Relaxed structures from a DFT study of As on Se's site at the Se core of the 30° Shockley partial in ZnSe (F-43m)

They can include metastable forms and reference structures, such as a clean host or a free molecule. Learned potentials proposed many of the starting structures, and made any amorphous part.

The defect in the dipole's cell (AsSe287Zn288, charge -1), relaxed in r2SCAN:
576
Lattice="21.4935 -19.6491 0.9503 20.2659 19.6491 -1.1305 0 0 16.0278" pbc="T T T"
Se 11.007 9.376 -0.539
Zn 27.238 10.261 -0.522
Se 27.234 12.685 -0.484
Se 15.708 6.131 -0.383
Zn 24.953 6.977 -0.412
Se 17.995 9.398 -0.379
Se 24.938 9.414 -0.43
Zn 13.33 10.173 -0.44
Zn 20.304 10.215 -0.377
Se 13.354 12.658 -0.436
Se 20.316 12.669 -0.355
Zn 15.685 13.457 -0.365
Zn 22.633 13.503 -0.387
Zn 22.718 3.687 -0.267
Se 22.666 6.133 -0.35
Zn 17.998 6.935 -0.347
Se 22.666 15.95 -0.318
Zn 18.074 16.756 -0.271
Se 25.248 -0.424 -0.067
Zn 20.595 0.411 -0.084
Zn 27.488 0.466 -0.089
Zn 13.675 0.489 -0.05
Se 16.163 -3.697 0.146
Se 23.119 -3.683 0.095
Zn 18.441 -2.854 0.083
Zn 25.424 -2.883 0.123
Se 27.865 -6.952 0.249
Se 30.202 -3.629 0.233
Se 13.921 -6.972 0.329
Zn 30.187 -6.137 0.325
Zn 11.537 -2.87 0.288
Zn 9.289 -6.151 0.541
Se 9.264 -3.744 0.614
Zn 32.554 -2.92 0.573
Se 37.229 -3.722 0.659
Zn 4.728 -2.848 0.747
Se 39.685 -0.43 0.804
Se 4.801 -0.402 0.854
Se 32.765 -0.419 0.853
Zn 37.41 0.413 0.854
Zn 2.541 0.428 0.952
Zn 9.412 0.287 1.055
Se 37.579 2.861 1.057
Zn 5.125 3.671 1.189
Zn 33.082 3.796 1.201
Se 33.067 6.209 1.269
Zn 30.74 0.669 1.404
Se 9.802 2.761 1.375
Zn 7.53 6.884 1.395
Se 30.754 3.034 1.453
Zn 12.217 3.51 1.521
Se 12.155 6.061 1.548
Zn 28.411 7.034 1.458
Se 28.409 9.454 1.469
Zn 26.086 13.514 1.533
Se 26.133 6.161 1.588
Zn 14.47 6.87 1.593
Se 14.493 9.364 1.572
Se 21.468 9.397 1.625
Zn 16.808 10.179 1.62
Zn 23.772 10.231 1.581
Se 16.838 12.65 1.639
Se 23.774 12.672 1.608
Se 16.967 2.856 1.721
Se 23.902 2.858 1.746
Zn 26.158 3.727 1.663
Se 19.19 6.123 1.662
Zn 21.484 6.946 1.653
Zn 19.16 13.474 1.654
Se 19.209 15.933 1.724
Zn 21.54 16.776 1.699
Zn 19.243 3.663 1.753
Se 21.786 -0.419 1.935
Se 28.709 -0.409 1.94
Zn 17.122 0.415 1.915
Zn 24.059 0.415 1.918
Se 14.87 -0.436 1.958
Se 24.246 -16.767 2.104
Zn 19.64 -15.947 2.131
Se 19.628 -3.682 2.096
Se 26.639 -3.677 2.147
Zn 14.972 -2.856 2.139
Zn 21.923 -2.868 2.085
Se 19.702 -13.496 2.206
Se 26.662 -13.506 2.223
Zn 22.03 -12.674 2.187
Se 22.043 -10.216 2.209
Zn 17.417 -9.389 2.247
Zn 24.368 -9.412 2.226
Se 17.386 -6.951 2.228
Se 24.356 -6.946 2.191
Zn 26.676 -6.155 2.237
Zn 19.688 -6.128 2.178
Zn 28.96 -2.898 2.193
Zn 15.125 -12.642 2.291
Se 29.02 -10.265 2.316
Se 15.106 -10.214 2.327
Se 31.352 -6.954 2.348
Zn 12.751 -6.133 2.335
Se 12.705 -3.723 2.286
Zn 31.342 -9.453 2.398
Zn 10.461 -9.385 2.48
Se 10.447 -6.969 2.529
Zn 33.688 -6.187 2.512
Se 33.732 -3.701 2.579
Zn 8.136 -2.824 2.625
Se 5.827 -3.71 2.735
Zn 36.087 -2.908 2.665
Se 36.23 -0.438 2.843
Zn 40.856 0.416 2.817
Se 1.374 -0.414 2.946
Zn 6.02 0.368 2.862
Zn 33.988 0.461 2.879
Se 8.224 -0.469 2.975
Zn 36.476 3.715 3.073
Se 6.25 2.84 3.199
Se 34.149 2.887 3.183
Zn 31.912 7.028 3.291
Zn 8.661 3.495 3.377
Se 8.67 6.033 3.409
Se 29.592 6.235 3.448
Zn 29.554 3.829 3.472
Zn 10.99 6.879 3.513
Se 10.999 9.379 3.472
Zn 27.24 10.265 3.485
Se 27.239 12.689 3.522
Se 15.684 6.1 3.618
Zn 24.954 6.978 3.596
Se 17.986 9.38 3.626
Se 24.94 9.416 3.578
Zn 13.326 10.17 3.563
Zn 20.296 10.205 3.629
Se 13.352 12.655 3.571
Zn 15.683 13.456 3.641
Zn 22.63 13.499 3.621
Se 13.434 2.802 3.652
Se 27.336 2.89 3.671
Zn 15.723 3.622 3.689
Zn 22.724 3.687 3.743
Se 22.667 6.133 3.658
Zn 17.988 6.914 3.653
Se 20.313 12.661 3.652
Se 22.665 15.946 3.692
Zn 18.073 16.756 3.735
Se 20.449 2.854 3.769
Se 11.448 -0.51 3.863
Se 18.324 -0.417 3.935
Se 25.249 -0.425 3.939
Zn 20.599 0.407 3.924
Zn 27.489 0.466 3.918
Zn 13.661 0.341 3.96
Se 20.765 -16.779 4.126
Zn 23.106 -15.951 4.11
Se 23.12 -3.684 4.101
Zn 18.44 -2.859 4.09
Zn 25.426 -2.884 4.13
Se 23.172 -13.491 4.187
Zn 18.568 -12.666 4.218
Zn 25.511 -12.689 4.219
Se 18.57 -10.22 4.245
Se 25.529 -10.218 4.235
Zn 20.885 -9.4 4.213
Se 20.863 -6.948 4.185
Zn 16.214 -6.124 4.232
Zn 23.174 -6.142 4.187
Se 16.157 -3.691 4.15
Se 30.202 -3.627 4.24
Se 16.247 -13.494 4.282
Zn 13.945 -9.388 4.339
Zn 27.863 -9.431 4.3
Se 13.917 -6.964 4.333
Se 27.864 -6.944 4.255
Zn 30.187 -6.135 4.332
Zn 11.568 -2.84 4.324
Se 11.629 -10.202 4.467
Zn 9.29 -6.128 4.551
Se 9.274 -3.723 4.611
Zn 32.554 -2.919 4.58
Se 37.228 -3.724 4.666
Zn 4.726 -2.851 4.758
Se 39.684 -0.43 4.809
Se 4.803 -0.404 4.877
Se 32.766 -0.419 4.861
Zn 37.41 0.412 4.86
Zn 2.541 0.425 4.964
Se 37.579 2.86 5.064
Zn 5.107 3.677 5.186
Zn 33.082 3.796 5.208
Se 33.067 6.21 5.277
Zn 30.74 0.67 5.412
Se 9.897 2.771 5.439
Zn 7.516 6.904 5.374
Se 30.754 3.034 5.459
Se 12.18 6.089 5.542
Zn 28.412 7.034 5.465
Se 28.41 9.454 5.476
Zn 26.094 13.521 5.538
Zn 12.217 3.598 5.591
Se 26.134 6.161 5.596
Zn 14.498 6.889 5.609
Se 14.497 9.371 5.577
Se 21.467 9.397 5.632
Zn 16.814 10.181 5.626
Zn 23.772 10.234 5.587
Se 16.838 12.649 5.645
Se 23.779 12.677 5.615
Se 16.955 2.849 5.731
Zn 26.161 3.727 5.67
Se 19.183 6.121 5.669
Zn 21.481 6.945 5.658
Zn 19.16 13.473 5.66
Se 19.207 15.932 5.73
Zn 21.536 16.776 5.706
Zn 10.278 0.285 5.766
Se 23.905 2.857 5.754
Zn 19.244 3.665 5.752
Se 21.789 -0.421 5.941
Se 28.709 -0.408 5.947
Zn 17.145 0.402 5.927
Zn 24.062 0.414 5.924
Se 14.882 -0.431 5.986
Se 24.237 -16.768 6.114
Zn 19.641 -15.948 6.138
Se 19.63 -3.684 6.101
Zn 21.926 -2.871 6.091
Se 19.703 -13.497 6.213
Se 26.654 -13.501 6.226
Zn 22.031 -12.675 6.195
Se 22.044 -10.217 6.217
Zn 24.368 -9.412 6.234
Se 17.387 -6.951 6.232
Se 24.356 -6.947 6.199
Zn 26.676 -6.156 6.246
Zn 19.69 -6.13 6.184
Se 26.64 -3.678 6.155
Zn 14.985 -2.863 6.155
Zn 28.96 -2.898 6.2
Zn 15.125 -12.64 6.297
Se 29.015 -10.254 6.316
Se 15.105 -10.212 6.332
Zn 17.417 -9.389 6.253
Zn 12.756 -6.145 6.349
Se 12.718 -3.73 6.304
Zn 31.339 -9.448 6.409
Se 31.351 -6.952 6.357
Zn 10.461 -9.387 6.486
Se 10.449 -6.969 6.532
Zn 33.688 -6.188 6.519
Se 33.732 -3.701 6.586
Zn 8.17 -2.851 6.645
Se 5.845 -3.698 6.742
Zn 36.087 -2.908 6.673
Zn 40.851 0.416 6.824
Se 8.216 -0.435 6.908
Se 36.231 -0.438 6.85
Zn 5.986 0.442 6.872
Zn 33.989 0.461 6.886
Se 1.366 -0.415 6.953
Zn 36.476 3.715 7.079
Se 6.271 2.885 7.192
Se 34.15 2.887 7.19
Zn 31.912 7.029 7.298
Zn 8.678 3.619 7.37
Se 8.664 6.104 7.401
Zn 29.555 3.83 7.479
Se 29.592 6.236 7.455
Zn 11.004 6.878 7.533
Se 11.004 9.377 7.477
Zn 27.239 10.266 7.492
Se 27.239 12.69 7.53
Se 13.447 2.829 7.644
Se 15.687 6.109 7.634
Zn 24.953 6.978 7.602
Se 17.986 9.382 7.635
Se 24.939 9.416 7.584
Zn 13.329 10.17 7.575
Zn 20.297 10.206 7.637
Se 13.353 12.654 7.578
Zn 15.684 13.454 7.65
Zn 22.63 13.499 7.627
Se 27.338 2.89 7.679
Zn 15.748 3.642 7.718
Zn 22.721 3.687 7.747
Se 22.665 6.133 7.664
Zn 17.995 6.919 7.668
Se 20.313 12.661 7.659
Se 22.665 15.946 7.695
Zn 18.073 16.755 7.743
Se 20.443 2.854 7.771
Se 11.454 -0.463 7.939
Se 18.334 -0.42 7.945
Se 25.25 -0.425 7.946
Zn 20.607 0.407 7.931
Zn 27.49 0.466 7.925
Zn 13.7 0.392 7.981
Se 20.764 -16.779 8.135
Zn 23.104 -15.95 8.122
Se 23.121 -3.684 8.108
Zn 18.45 -2.863 8.098
Zn 25.426 -2.884 8.137
Se 23.173 -13.49 8.196
Zn 18.568 -12.667 8.224
Zn 25.513 -12.691 8.231
Se 25.529 -10.22 8.244
Zn 20.885 -9.401 8.22
Se 20.864 -6.949 8.191
Zn 16.218 -6.128 8.238
Zn 23.174 -6.142 8.194
Se 16.166 -3.694 8.159
Se 30.201 -3.626 8.248
Se 16.247 -13.494 8.288
Se 18.57 -10.221 8.251
Zn 13.946 -9.392 8.348
Zn 27.864 -9.439 8.314
Se 13.922 -6.968 8.344
Se 27.864 -6.95 8.264
Zn 30.184 -6.134 8.34
Zn 11.55 -2.859 8.305
Se 11.629 -10.2 8.475
Zn 9.294 -6.141 8.556
Se 9.274 -3.73 8.627
Zn 32.553 -2.919 8.587
Se 37.228 -3.725 8.673
Zn 4.727 -2.85 8.761
Se 39.684 -0.431 8.818
Se 4.803 -0.402 8.867
Se 32.765 -0.419 8.867
Zn 37.41 0.412 8.868
Zn 2.541 0.427 8.965
Zn 9.4 0.288 9.07
Se 37.578 2.86 9.071
Zn 5.123 3.673 9.205
Zn 33.083 3.796 9.215
Se 33.068 6.209 9.283
Zn 30.74 0.67 9.419
Se 9.816 2.765 9.38
Zn 7.524 6.888 9.417
Se 30.755 3.034 9.467
Se 12.162 6.043 9.549
Zn 28.412 7.036 9.471
Se 28.41 9.456 9.482
Zn 26.086 13.515 9.548
Zn 12.183 3.525 9.616
Se 26.134 6.162 9.601
Zn 14.477 6.869 9.632
Se 14.49 9.356 9.586
Se 21.465 9.395 9.639
Zn 16.808 10.174 9.637
Zn 23.77 10.23 9.595
Se 23.774 12.671 9.622
Se 16.957 2.849 9.742
Zn 26.161 3.728 9.676
Se 19.185 6.121 9.679
Zn 21.483 6.944 9.667
Se 16.836 12.644 9.652
Zn 19.159 13.471 9.668
Se 19.208 15.93 9.737
Zn 21.539 16.775 9.713
Se 23.905 2.858 9.758
Zn 19.246 3.664 9.762
Se 21.79 -0.421 9.95
Zn 17.144 0.4 9.933
Zn 24.063 0.414 9.932
Se 14.88 -0.428 9.987
Se 28.709 -0.408 9.955
Se 24.247 -16.767 10.118
Zn 19.639 -15.947 10.146
Se 19.633 -3.685 10.11
Zn 21.927 -2.871 10.099
Se 19.702 -13.496 10.22
Se 26.659 -13.504 10.237
Zn 22.029 -12.674 10.202
Se 22.043 -10.216 10.224
Zn 24.366 -9.411 10.242
Se 17.389 -6.954 10.238
Se 24.355 -6.946 10.206
Zn 19.691 -6.131 10.192
Se 26.64 -3.676 10.162
Zn 14.976 -2.864 10.153
Zn 28.96 -2.897 10.208
Zn 15.125 -12.642 10.304
Se 29.017 -10.263 10.33
Se 15.107 -10.214 10.34
Zn 17.419 -9.392 10.26
Zn 26.675 -6.154 10.252
Zn 12.753 -6.128 10.349
Se 12.706 -3.715 10.303
Zn 31.339 -9.45 10.416
Se 31.35 -6.953 10.362
Zn 10.462 -9.381 10.494
Se 10.449 -6.963 10.543
Zn 33.687 -6.188 10.526
Se 33.731 -3.701 10.592
Zn 8.139 -2.821 10.643
Se 5.829 -3.709 10.748
Zn 36.086 -2.908 10.679
Zn 40.856 0.416 10.831
Se 36.23 -0.438 10.857
Zn 6.016 0.37 10.879
Zn 33.988 0.461 10.893
Se 8.223 -0.464 10.991
Se 1.373 -0.415 10.959
Zn 36.476 3.715 11.087
Se 6.257 2.841 11.206
Se 34.149 2.887 11.197
Zn 31.912 7.028 11.304
Zn 8.671 3.487 11.412
Se 8.672 6.029 11.418
Zn 29.554 3.829 11.486
Se 29.592 6.235 11.461
Zn 10.996 6.866 11.542
Se 11.001 9.37 11.477
Zn 27.24 10.266 11.499
Se 27.239 12.689 11.536
Se 13.426 2.802 11.639
Se 15.683 6.099 11.644
Zn 24.955 6.979 11.609
Se 17.985 9.379 11.642
Se 24.94 9.416 11.591
Zn 13.325 10.168 11.581
Zn 20.296 10.205 11.645
Se 13.352 12.653 11.583
Zn 22.629 13.499 11.635
Se 27.336 2.89 11.685
Zn 15.718 3.62 11.733
Se 22.668 6.134 11.671
Zn 17.987 6.913 11.678
Se 20.312 12.66 11.666
Zn 15.682 13.455 11.655
Se 22.664 15.946 11.705
Zn 18.073 16.756 11.748
Se 20.45 2.854 11.773
Zn 22.725 3.687 11.752
Se 11.443 -0.506 11.882
Zn 20.6 0.407 11.937
Zn 27.489 0.466 11.933
Se 18.326 -0.418 11.954
Se 25.249 -0.425 11.954
Zn 13.654 0.339 12.005
Se 20.765 -16.779 12.14
Zn 23.106 -15.951 12.125
Se 23.121 -3.684 12.117
Zn 18.442 -2.86 12.103
Zn 25.426 -2.884 12.145
Se 23.172 -13.49 12.202
Zn 18.568 -12.666 12.232
Zn 25.511 -12.689 12.236
Se 25.529 -10.218 12.25
Zn 20.885 -9.4 12.229
Se 20.863 -6.948 12.2
Zn 16.216 -6.129 12.242
Zn 23.174 -6.142 12.202
Se 16.161 -3.699 12.157
Se 16.247 -13.494 12.296
Se 18.57 -10.22 12.259
Zn 27.863 -9.431 12.318
Se 13.918 -6.966 12.344
Se 27.863 -6.945 12.27
Zn 30.187 -6.135 12.347
Se 30.202 -3.627 12.255
Zn 13.945 -9.389 12.352
Zn 11.568 -2.833 12.35
Se 11.629 -10.202 12.479
Zn 9.29 -6.125 12.568
Se 9.273 -3.721 12.628
Zn 32.554 -2.919 12.594
Se 37.228 -3.724 12.679
Zn 4.726 -2.851 12.772
Se 39.684 -0.43 12.823
Se 4.8 -0.404 12.889
Se 32.765 -0.419 12.875
Zn 37.41 0.413 12.874
Zn 2.54 0.426 12.976
Se 37.58 2.861 13.078
Zn 5.113 3.675 13.199
Zn 33.082 3.796 13.222
Se 33.067 6.209 13.29
Zn 30.74 0.67 13.426
Se 9.898 2.771 13.443
Zn 7.525 6.897 13.392
Se 30.754 3.034 13.474
Se 12.178 6.078 13.544
Zn 28.411 7.033 13.479
Se 28.408 9.452 13.489
Se 26.133 6.16 13.609
Zn 14.486 6.887 13.643
Se 14.497 9.375 13.59
Se 21.47 9.399 13.645
Zn 16.813 10.184 13.643
Zn 23.774 10.236 13.601
Se 23.779 12.677 13.628
Zn 26.093 13.521 13.552
Se 16.964 2.859 13.747
Zn 12.263 3.544 13.699
Zn 26.159 3.727 13.684
Se 19.19 6.125 13.685
Zn 21.484 6.948 13.672
Se 16.839 12.653 13.658
Zn 19.161 13.475 13.674
Se 19.207 15.934 13.744
Zn 21.536 16.777 13.72
Zn 10.293 0.292 13.806
Se 23.902 2.858 13.767
Zn 19.242 3.665 13.76
Zn 17.122 0.416 13.939
Zn 24.059 0.415 13.938
Se 14.879 -0.451 14
Se 21.786 -0.419 13.957
Se 28.709 -0.409 13.962
Se 24.24 -16.768 14.125
Se 19.628 -3.682 14.116
Zn 21.923 -2.868 14.105
Zn 19.642 -15.947 14.152
Se 19.703 -13.496 14.228
Se 26.658 -13.502 14.238
Zn 22.031 -12.675 14.21
Se 22.044 -10.217 14.232
Zn 24.368 -9.413 14.25
Se 17.386 -6.952 14.246
Se 24.356 -6.947 14.214
Zn 19.688 -6.128 14.199
Se 26.64 -3.678 14.17
Zn 14.987 -2.867 14.163
Zn 28.96 -2.898 14.215
Zn 15.124 -12.641 14.311
Se 29.019 -10.258 14.329
Se 15.105 -10.212 14.345
Zn 17.417 -9.389 14.267
Zn 26.676 -6.156 14.262
Se 12.72 -3.739 14.318
Zn 31.345 -9.455 14.421
Se 31.353 -6.956 14.368
Zn 12.755 -6.149 14.361
Zn 10.46 -9.389 14.5
Se 10.447 -6.973 14.545
Zn 33.689 -6.188 14.533
Se 33.732 -3.701 14.599
Zn 36.087 -2.908 14.686
Zn 8.167 -2.845 14.663
Se 5.843 -3.698 14.755
Zn 40.852 0.417 14.838
Se 8.209 -0.436 14.92
Se 36.231 -0.438 14.864
Zn 5.986 0.444 14.886
Zn 33.989 0.461 14.9
Se 1.367 -0.414 14.967
Zn 36.476 3.716 15.093
Se 6.27 2.884 15.204
Se 34.149 2.887 15.204
Zn 31.911 7.028 15.312
Zn 8.689 3.603 15.383
Se 8.672 6.097 15.414
Zn 29.553 3.829 15.494
Se 29.591 6.234 15.469
Zn 11.022 6.869 15.54
As 13.44 2.828 15.656
Se 27.336 2.89 15.693
Zn 15.653 3.634 15.723
Se 20.442 2.857 15.784
Se 11.45 -0.49 15.962
Se 18.323 -0.414 15.958
Se 20.765 -16.778 16.148
Zn 23.107 -15.95 16.135
Se 23.175 -13.49 16.21
Zn 18.567 -12.665 16.239
Zn 25.518 -12.694 16.243
Zn 20.884 -9.399 16.234
Se 20.862 -6.947 16.206
Zn 23.173 -6.141 16.208
Se 16.246 -13.493 16.302
Se 18.568 -10.219 16.266
Se 25.532 -10.222 16.257
Zn 27.868 -9.442 16.327
Zn 16.216 -6.127 16.253
Zn 13.945 -9.394 16.361
Se 11.628 -10.202 16.488
